DFT results

With r²SCAN+U+rVV10, we obtain for tetragonal Pb2CuO2Cl2 (I4/mmm, tetragonal) an energy above hull of 32 meV/atom, a density of 7.69 g/cm³ and a formation energy with spin-orbit coupling of -1.115 eV/atom.

Calculations on triclinic In2USnBr8 (P-1, triclinic) with r²SCAN+U yield an electrons per atom (filled shells, In 5s) of 1.9, a band centre from the valence band top (filled shells, In 5s) of -2.28 eV, an electrons per atom (filled shells, In 5p) of 0.8, an electrons per atom (filled shells, U 6d) of 2.2, an electrons per atom (filled shells, U 5f) of 2.8 and a band centre from the valence band top (filled shells, U 5f) of -1.30 eV.

With DFT-r2SCAN, we obtain for trigonal Zn4MnSe5 (P3m1, trigonal) a mean Bader charge (Zn) of 0.84 e, a mean Bader charge (Mn) of 1.12 e and a mean Bader charge (Se) of -0.90 e.

With DFT-r2SCAN, we obtain for orthorhombic V5W6Mo (Immm, orthorhombic) a formation energy of -0.09 eV/atom.

Calculations on triclinic C12H10CuN2O8 (P-1, triclinic) with r²SCAN+rVV10 yield a formation energy of -0.54 eV/atom.

Calculations on tetragonal SrCd2Ga2 (I4/mmm, tetragonal) with DFT-r2SCAN yield a colour CIELAB (L*) of 77, a colour CIELAB (a*) of -4, a colour CIELAB (b*) of -2 and a colour CIELAB (C*) of 5.

Calculations on triclinic C13H5ClO9Ru3 (P-1, triclinic) with r²SCAN+rVV10 yield an energy above hull of 247 meV/atom, a cohesive energy of 5.61 eV/atom and a density of 2.54 g/cm³.

With DFT-r2SCAN, we obtain for LaNiIn4 (Cmcm) an elastic constant (C44) of 29.9 GPa, an elastic constant (C55) of 50.4 GPa and an elastic constant (C66) of 38.0 GPa.